First-principles data

PBE+U run on NiVOF5 (P32) finished: largest spin moment on one atom = 1.840 μB
r2SCAN+D3(BJ)-ATM run on HfSr₂SiO₆ (Fm3̄m) finished: lowest optical phonon at the zone centre (negative if imaginary) = 96.60 cm⁻¹, mean electronic relative permittivity = 3.932, long-wavelength refractive index (mean over directions) = 1.983, birefringence (extraordinary less ordinary index) = 0.000
MACE-MPA-0 (machine-learned potential) run on VCr₂Te₄ (C2/m), -3% biaxial strain in the (001) plane finished: energy relative to the unstrained cell = 14.04 meV/atom, mean in-plane stress, positive in tension = -3.221 GPa
DFT (LDA) run on TiWO₄ (Cmmm), +0.75% uniaxial strain along [001] finished: computed band gap = 0.0 eV
PET-OMAD-S (machine-learned potential) run on In₅P₄As (Cm) finished: volume = 26 Å³ per atom
DFT-r2SCAN run on In (C2/m) finished: density of states within about 0.4 eV of the Fermi level = 0.468 states/eV per atom
DFT-PBEsol run on BaCaH4 (Pmn21) finished: energy of formation = -0.5 eV per atom
DFT (LDA) run on Ca2Si2AsP2Cl3 (Cm), on the lattice of Ca2Si2AsP2Br3 finished: computed band gap = 0.0 eV
DFT-PBEsol run on MnCuAs (Pmm2) finished: lattice constant a = 3.625 Å, lattice constant b = 3.742 Å, lattice constant c = 6.041 Å, density = 7.838 g/cm³, mean distance to the nearest neighbour = 2.442 Å, shortest distance from As to its first shell of neighbours = 2.418 Å
r2SCAN+rVV10 run on Ge2Ti2Te5 (P-3m1), +2% uniaxial strain along [11-20] finished: density of states within about 0.2 eV of the Fermi level = 0.739 states/eV per atom
DFT-PBEsol run on RuV₂CoO₆ (R3) (remark: doubtful) finished: volume = 9 Å³ per atom
vdW-DF-C09 run on As2RuFeO6 (R3m) finished: net moment = 0.5 μB per atom